Calculated properties

| Compound | System | Theory | Minimum Ag-Ru internuclear distance [Å] | Bader charge q_B of the Ag impurity [e] | GB expansion along the plane normal, referenced to the clean GB [Å] |
|---|---|---|---|---|---|
| Ag at the (11-23)[1-100] symmetric tilt grain boundary in hcp Ru | substituting for Ru, 1.21 solute atoms per nm² | r2SCAN | 2.73 | -0.07 | 0.02 |